Simulation summary

DFT-r2SCAN predicts that Cu₂SiSe₃ [Cc] has a ΔE_hull of 19 meV/atom, a cohesion energy of 3.69 eV atom⁻¹ and a D_calc of 5.25 g/cm^3. As measured, Cu2SiSe3 (Cc) has a density of 5.237 g/cm³ (β, monoclinic, X-ray density).
r2SCAN + SOC predicts that electrons in SnNbF7 [P21/m] (remark: The electrons are so heavy that they may hop rather than move in bands, which the calculation assumes) has a thermopower at 300 K for a doping level of 1e+18 cm⁻³ of -755 μV/K, a thermopower at 300 K for a doping level of 1e+19 cm⁻³ of -557 μV/K, a thermopower at 300 K for a doping level of 1e+20 cm⁻³ of -360 μV/K and a thermopower at 300 K for a doping level of 1e+21 cm⁻³ of -174 μV/K.
r2SCAN+U predicts that spinel CoFe2O4 [Fd-3m] (at 600 K) has a phonon frequency at which cumulative κ_lat reaches 50% of the total of 61 cm^-1 and a phonon frequency at which cumulative κ_lat reaches 90% of the total of 171 cm^-1.
r2SCAN and HSE06 gives BaRuTeO₆ [P312] (remark: signs depend on the cell's orientation) a piezoelectric strain constant d14 of -3.4 pC/N and a piezoelectric strain constant d22 of -2.4 pC/N.
r2SCAN+U predicts that the titanium vanadium oxide Ti₂VO₄ [Fdd2] (at 600 K) has a cubic-to-harmonic force ratio in percent at classical thermal displacements of 24, a % of heat-carrying phonon scattering from 4ph processes of 6 and an off-diagonal contribution to lattice thermal conductivity in percent of 14.
DFT-r2SCAN gives Tm2S3 [Ia-3] a constant-volume specific heat capacity at 298 K of 0.265 J g⁻¹ K⁻¹.
DFT-r2SCAN gives the sodium strontium plutonium oxide NaSr₂PuO₆ [P2₁/c] a phonon cut-off frequency ν_max of 705 cm^-1, a first moment of the normalized phonon density of states of 290 cm^-1, a Debye characteristic temperature from the first moment of the phonon spectrum of 555 K, a largest phonon DOS gap of 31 cm^-1, a zero-point energy correction of 53.8 meV/atom and a constant-volume specific heat capacity at 298 K of 0.383 J g⁻¹ K⁻¹.
r2SCAN + SOC predicts that electrons in BaGa2Se2S2 [Cccm] has a (PF/τ)_max (300 K, abs(S) ≥ 100 μV/K) of 2.7 ×10¹⁰ W/(m K² s), a (PF/τ)_max (600 K, abs(S) ≥ 100 μV/K) of 8.1 ×10¹⁰ W/(m K² s) and a (PF/τ)_max (900 K, abs(S) ≥ 100 μV/K) of 18 ×10¹⁰ W/(m K² s).